Computed values

the RuO(C6H6)* fragmentation step giving RuO* + C6H6* on an Ru(0001) slab was studied in r2SCAN+rVV10//rev-vdW-DF2 (remark: the same calculation in rev-vdW-DF2 missed its lab check), where its activation barrier from the adsorbed reactant equals 0.28 eV.
the decomposition of surface-bound Al(CH3)3F to surface-bound Al(CH3)3 and fluorine adatom on Mo(321) was studied in RPBE//rev-vdW-DF2 (remark: a bond is so stretched that an adsorbate may be little more than its pieces; only an estimate, as no saddle converged), where its activation barrier from the adsorbed reactant equals 0.32 eV.